Simulation summary

With PET-OMat-S (machine-learned potential), we obtain for monoclinic Y3In3SeS5 in Cm (remark: doubtful: the cells may differ in a second way, such as a distortion that only some of them made, so their differences needn't come from the stated change) a Hill-averaged shear modulus GH of 13.33 GPa, a Hill-averaged Young's modulus of 32.32 GPa and a ΔH_mix relative to YInSe2 (R3m) and YInS2 (R3m) of -1.189 meV/atom.